First-principles data

- Pt3TeSSe4 (Cm, #8), S(Se)⁰ (site 4 of 4), 27-atom cell: DFT (PBEsol) (remark: doubtful) DOS within ~0.4 eV of EF 0.270 states/eV per atom
- Au2CuSn3 (R-3c): DFT (PBEsol) DOS within ~0.4 eV of EF 0.351 states/eV per atom
- ZrVAl6 (P4/mmm, #123): DFT (PBE) DOS within ~0.4 eV of EF 0.548 states/eV per atom, degree of spin polarisation around EF 26.15 %, largest on-site spin moment 1.634 μB
- Ag5CuSn2 (Pm, #6): DFT (PBE) DOS within ~0.4 eV of EF 0.257 states/eV per atom